Computed values

PbSnAs2 (space group R3m) (+1.6% biaxial strain in the (0001) plane, other dimensions held) was studied in SevenNet-l3i5+D3(BJ) (machine-learned potential), where its energy relative to the unstrained cell equals 4.266 meV/atom and its mean in-plane stress, positive in tension equals 1.254 GPa.

Within PBEsol, Na2ZnHfO4 (space group C2/m) (+3.6% shear strain between [010] and [100]) is found to have an energy relative to the unstrained cell of 2.090 meV/atom and a shear stress of 1.607 GPa.

Ti₃Pt₂NiGe₃ (space group No. 119) (+3.6% biaxial strain in (001), no Poisson relaxation) was studied in r2SCAN, where its energy relative to the unstrained cell equals 42.41 meV/atom and its mean in-plane stress, positive in tension equals 10.65 GPa.

Ba₃HfTi₂O₉ (space group No. 123) (+6.75% shear, axes [100] and [001]) was studied in SevenNet-l3i5 (machine-learned potential), where its energy relative to the unstrained cell equals 13.44 meV/atom and its shear stress equals 6.730 GPa.

Within r2SCAN+D3(BJ), LiBeAs (space group P4/nmm) (+2.25% biaxial strain in the (110) plane, other dimensions held) is found to have an energy relative to the unstrained cell of 5.397 meV/atom and a mean in-plane stress, positive in tension of 2.697 GPa.

Within LDA, Zn2AsBr (space group R3m) (+1.5% shear strain between [0001] and [1-100]) is found to have an energy relative to the unstrained cell of 0.149 meV/atom and a shear stress of 0.133 GPa.

InAlN₂ (space group No. 156) (+1.2% shear, axes [11̄00] and [0001]) was studied in PET-MAD-S 1.6 (machine-learned potential), where its energy relative to the unstrained cell equals 0.327 meV/atom and its shear stress equals 0.734 GPa.

CrBiMoSb3 (space group Pm) (+1.2% uniaxial strain along [100]) was studied in MACE-MPA-0 (machine-learned potential), where its energy relative to the unstrained cell equals 0.822 meV/atom and its uniaxial stress, positive in tension equals 0.926 GPa.

3R-molybdenum(IV) selenide (space group No. 160) (under biaxial strain of +1% in the (0001) plane) was studied in rev-vdW-DF2, where its energy relative to the unstrained cell equals 2.484 meV/atom and its mean in-plane stress, positive in tension equals 2.026 GPa.

Within PBE, Ba2TiSnO6 (space group P4/mmm) (-2.4% biaxial strain in the (100) plane) (remark: doubtful) is found to have an energy relative to the unstrained cell of 16.24 meV/atom.

Within MEAM (force field), FeCoMn₂ (space group No. 216) (+2% biaxial strain in (111), no Poisson relaxation) is found to have an energy relative to the unstrained cell of 11.08 meV/atom and a mean in-plane stress, positive in tension of 7.191 GPa.

Within vdW-DF, MgBi2TiO6 (space group R-3) (+1.5% biaxial strain in the (0001) plane) is found to have an energy relative to the unstrained cell of 4.550 meV/atom and a mean in-plane stress, positive in tension of 3.604 GPa.

Al2Cu (space group P-3m1) (+2% biaxial strain in the (0001) plane) was studied in PET-OMat-S (machine-learned potential), where its energy relative to the unstrained cell equals 5.794 meV/atom and its mean in-plane stress, positive in tension equals 3.182 GPa.

Within PBE, MgCd3Zn2S6 (space group P3m1) (-0.75% uniaxial strain along [1-100]) is found to have an energy relative to the unstrained cell of 0.257 meV/atom and a uniaxial stress, positive in tension of -0.418 GPa.

MgSnN2 (space group P3m1) (+1.6% biaxial strain in the (11-20) plane) was studied in PBE, where its energy relative to the unstrained cell equals 4.653 meV/atom and its mean in-plane stress, positive in tension equals 3.339 GPa.

NiCo₂SiGe (space group No. 187) (+3% biaxial strain in (0001), no Poisson relaxation) was studied in SevenNet-l3i5 (machine-learned potential), where its energy relative to the unstrained cell equals 22.58 meV/atom and its mean in-plane stress, positive in tension equals 9.639 GPa.

In₃GaN₄ (space group No. 8) (under biaxial strain of -2.4% in the (100) plane) was studied in SevenNet-l3i5+D3(BJ) (machine-learned potential), where its energy relative to the unstrained cell equals 14.75 meV/atom and its mean in-plane stress, positive in tension equals -6.951 GPa.

hcp elemental ruthenium (space group No. 194) (under biaxial strain of -0.8% in the (101̄0) plane) was studied in PET-OMat-S (machine-learned potential), where its energy relative to the unstrained cell equals 3.356 meV/atom and its mean in-plane stress, positive in tension equals -5.060 GPa.

Within SevenNet-l3i5 (machine-learned potential), chromic fluoride (space group No. 167) (under biaxial strain of +1.2% in the (0001) plane) is found to have an energy relative to the unstrained cell of 0.404 meV/atom and a mean in-plane stress, positive in tension of 0.432 GPa.

Within MACE-MPA-0 (machine-learned potential), La₂YAl₃O₉ (space group No. 65) (under biaxial strain of +3% in the (001) plane) is found to have an energy relative to the unstrained cell of 20.96 meV/atom and a mean in-plane stress, positive in tension of 9.851 GPa.

Within rev-vdW-DF2, BaAuInAs₂ (space group No. 156) (uniaxial strain ε = +1.5% along [0001]) is found to have an energy relative to the unstrained cell of 1.068 meV/atom and a uniaxial stress, positive in tension of 0.863 GPa.

HfWTi₂C₄ (space group No. 12) (+3.6% shear, axes [100] and [010]) was studied in SevenNet-0 (machine-learned potential), where its energy relative to the unstrained cell equals 6.533 meV/atom and its shear stress equals 5.469 GPa.

Au4Li (space group R-3m) (-1% biaxial strain in the (0001) plane) was studied in SevenNet-l3i5 (machine-learned potential), where its energy relative to the unstrained cell equals 2.245 meV/atom and its mean in-plane stress, positive in tension equals -2.215 GPa.

cubic perovskite CsCaCl3 (space group Pm-3m) (+3% biaxial strain in the (110) plane) was studied in PET-MAD-S 1.6+D3(BJ) (machine-learned potential), where its energy relative to the unstrained cell equals 8.444 meV/atom and its mean in-plane stress, positive in tension equals 1.379 GPa.

Within SevenNet-l3i5 (machine-learned potential), SnGeSi (space group No. 12) (under biaxial strain of +0.5% in the (001) plane) is found to have an energy relative to the unstrained cell of 0.351 meV/atom and a mean in-plane stress, positive in tension of 0.437 GPa.

wurtzite gallium mononitride (under biaxial strain of +0.8% in the (112̄0) plane) was studied in GFN1-xTB (tight binding), where its energy relative to the unstrained cell equals 1.020 meV/atom and its mean in-plane stress, positive in tension equals 1.560 GPa.

Within PET-OMat-S (machine-learned potential), PtNi3Al4 (space group P4/mmm) (-1% biaxial strain in the (100) plane) is found to have an energy relative to the unstrained cell of 0.854 meV/atom and a mean in-plane stress, positive in tension of -1.065 GPa.

Sn₂GeTe₃ (space group No. 164) (under biaxial strain of -2% in the (112̄0) plane) was studied in PET-MAD-S 1.6 (machine-learned potential), where its energy relative to the unstrained cell equals 6.313 meV/atom and its mean in-plane stress, positive in tension equals -1.723 GPa.

Within MACE-MPA-0+D3(BJ) (machine-learned potential), BiSbS₃ (space group No. 160) (ε = +3% along [11̄00], all other strain components zero) is found to have an energy relative to the unstrained cell of 4.842 meV/atom and a uniaxial stress, positive in tension of 2.006 GPa.

Within PBE, InGaTe₂ (space group No. 23) (uniaxial strain ε = +0.75% along [100]) is found to have an energy relative to the unstrained cell of 0.219 meV/atom and a uniaxial stress, positive in tension of 0.367 GPa.

Sn₃SiO₈ (space group No. 71) (+2.25% biaxial strain in (001), no Poisson relaxation) was studied in PBE, where its energy relative to the unstrained cell equals 17.15 meV/atom and its mean in-plane stress, positive in tension equals 9.835 GPa.

RbLaS₂ (space group No. 166) (uniaxial strain ε = +0.8% along [0001]) was studied in MACE-MPA-0+D3(BJ) (machine-learned potential), where its energy relative to the unstrained cell equals 0.315 meV/atom and its uniaxial stress, positive in tension equals 0.416 GPa.